Computed values

With HSE06, we obtain for V_O near the a-Al₂O₃/a-InGaZn₄O₇ interface (site with 2 Al and 1 In neighbors in amorphous Al₂O₃, 0.4 Å away from interface 2) (remark: one site in one model; a metastable level; this method missed its lab check) an E(+1/0) − EV, with EV of amorphous InGaZn₄O₇ of 2.21 eV, a separation between the amorphous InGaZn₄O₇ conduction-band edge and the +1/0 trap level, EC − Et of 0.26 eV, an E(+1/0) − EV, with EV of amorphous Al₂O₃ of 2.29 eV and a separation between the amorphous Al₂O₃ conduction-band edge and the +1/0 trap level, EC − Et of 3.14 eV.

With HSE06, we obtain for V_O near the a-HfO₂/a-InGaZn₄O₇ interface (site with 2 Hf and 1 Zn neighbors in amorphous HfO₂, 0.2 Å away from interface 1) (remark: one site in one model; one charge is only metastable; the defect moves or rebonds away from this site; a lower structure may be missing; this method missed its lab check) an E(+2/0) − EV, with EV of amorphous InGaZn₄O₇ of 4.56 eV, a separation between the amorphous InGaZn₄O₇ conduction-band edge and the +2/0 trap level, EC − Et of -2.09 eV, an E(+2/0) − EV, with EV of amorphous HfO₂ of 4.27 eV and a separation between the amorphous HfO₂ conduction-band edge and the +2/0 trap level, EC − Et of 1.28 eV.